## β-Si3N4(0001) slab terminated by 6.0 NH2 and 6.0 NH per square nanometer of surface, N atom (in C2H9N2Si; bonded to 2 H and Si) of the adsorbed product of the step N-SiH(NMe2)2* + NH3 → N-SiH(NH2)(NMe2)* + HNMe2 (earlier: SiH(NMe2)3 binds at N-H and loses NMe2 as HNMe2), coverage 0.67 per nm²
r2SCAN+rVV10 results
remark: the product may have lower forms
r(N-H): 1.01 Å
r(N-Si): 1.71 Å
Δz above the uppermost heavy atom of the adsorbate-free surface: 2.2 Å

## SiO2 (amorphous, 4.1 surface OH per nm²), N atom (in C6H20AlN3; bonded to H, 2 C and Al; donating an H bond to O) of reacted Al(NMe2)3 (turned into C6H20AlN3 (with H2 from the slab, on O)), coverage 0.69 per nm²
r2SCAN+rVV10 results
remark: one small patch, and a learned potential made the glass; the surface is metastable, as it has a lower form; other products may be lower
r(N-H): 1.06 Å
r(N-C): 1.48 Å
r(N-Al): 1.94 Å
r(H···O) as hydrogen-bond donor: 1.60 Å
Δz above the uppermost heavy atom of the adsorbate-free surface: 1.5 Å